DFT results

Formula  Symmetry  System  Theory  Computed band gap [eV]
AgGaSc  #187  +1.5% uniaxial strain parallel to [11̄00]  LDA  0.0
CdSiSr  #194  fixed SrZnSi cell  HSE06  0.0
Rh2In3  P-3m1  at 16 GPa  rMS-RPBEl  0.0
AuGaLaSr  #216  fixed CaLaAuGa cell  r2SCAN  0.0
AsBa₄  #221  -  HISS+SOC  0.0
Al₂As₃In₂P  #160  -  PBEsol  0.7
Nb₆PdW  #139  -  TM  0.0
FLuSe  #129  -  RS-DDH  2.1
Cs6OTe2  Fm-3m  -  WC  1.6
AgAuCa₂  #123  -  HISS+SOC  0.0
Nb₂S  #129  -  rVV10  0.0
O₈PbSiSn₅  #44  -  r2SCAN  1.7